Calculated properties

the aqueous cleavage of the Sn-O bond of Sn(OH)3-OSn(OH)3 (a cluster model of SnO2) by acid hydrolysis with H3O⁺, 2 further explicit waters, etchant at 1 mol/L, hydrolysis
functional: PBE0-D3(BJ)/SMD//B3LYP-D4
remark: this method missed its lab check; in ωB97M-V/SMD it lies below a neighboring minimum, so is no barrier from that side; includes the metal's uptake of water; the metal may hold too few waters; forms with a further bridge, which can be much lower, were left out
free energy barrier to Sn–O bond breaking measured from the isolated reactants at 25 °C: -28.2 kJ/mol